With ωB97M-V//ωB97X-D3(BJ), we obtain for gaseous FeI2(CO)4 (name: tetracarbonyldiiodoiron) (remark: not checked against measurements) a vertical ionization energy of 8.73 eV, an adiabatic ionization energy (the cation is rearranged) of 8.17 eV and an adiabatic electron affinity of 2.38 eV.

Calculations on MoF6 adsorbed on fluorinated β-Ga2O3(010), with 2.9 terminal F and 8.7 bridging F per nm² (coverage 0.73 per nm², intact) with RPBE-D3//r2SCAN+rVV10 (remark: not checked against measurements; the surface is metastable, as it has a lower form) yield an adsorption energy (negative if bound) of -0.14 eV.

Calculations on antiparallel bilayer HfS2 halfway between the AbC AcB and AbC BaC stackings (stacking listed bottom to top, anions in uppercase, under an out-of-plane electric field D/ε0, positive pointing up, fixed atomic positions) with rev-vdW-DF2 (remark: not checked against measurements) yield an energy relative to AbC AcB stacking at -2 V/nm of 11.08 meV per unit cell, an energy relative to AbC AcB stacking at -1 V/nm of 11.43 meV per unit cell, an energy relative to AbC AcB stacking at -0.4 V/nm of 11.62 meV per unit cell, an energy relative to AbC AcB stacking at 0 V/nm of 11.74 meV per unit cell, an energy relative to AbC AcB stacking at 0.4 V/nm of 11.86 meV per unit cell and an energy relative to AbC AcB stacking at 1 V/nm of 12.02 meV per unit cell.

With rev-vdW-DF2//r2SCAN+rVV10, we obtain for the reaction H* + Cl* → HCl(g) (recombinative desorption) at neighbouring atoms of two dimers in one row (Si-H and Ge-Cl) on 2×1-reconstructed Si(001), otherwise H-terminated (2.36 nm² surface cell) (remark: not checked against measurements) a reaction energy (to the separated products) of 2.59 eV, a reaction energy (to the adsorbed products, before desorption) of 2.38 eV and a desorption energy of the gaseous product of 0.21 eV.

Calculations on interstitial H in amorphous In-Zn oxide (In:Zn = 1:1) (162-atom sample no. 7) with r2SCAN + transition-state theory (remark: a learned potential made the glass; the activation energy is too high, to judge by measurements) yield an activation energy of the defect's diffusivity (charge +1, 100 to 400 °C) of 1.13 eV and a log10 of the diffusivity's Arrhenius prefactor in cm²/s (charge +1, 100 to 400 °C) of -1.4.

With r2SCAN+rVV10, we obtain for a pseudomorphic Ir overlayer on bare TiN(111)-Ti (θ = 1 ML) (remark: the slab's magnetism may be an artefact) a work function of 4.47 eV, a shortest distance from the first layer to substrate Ti of 2.56 Å, a Bader charge per atom of the first layer of -0.78 e, a magnitude of the top layer's Hirshfeld spin moment per atom of 0.00 μB and a top layer's d-band centre relative to the Fermi level of -1.89 eV.

With DD-r2SCAN, we obtain for a Pd-for-Si substitution (Pd_{Si}) in alpha-quartz SiO2 (lowest-energy structure taken separately for each charge) (remark: the spin is unsure; not checked against measurements) a relaxation volume (charge 0) of 5.1 Å³.

Calculations on the reaction 1/2 I2(g) → I(surface) on initially bare Ir(111), after adsorbing 5.2 I per nm² (0.76 nm² cell) with r2SCAN+rVV10 (remark: this method missed its lab check) yield a mean reaction energy (from zero up to this coverage) of -2.13 eV and a mean reaction energy (from 3.9 per nm² up to this coverage) of -2.01 eV.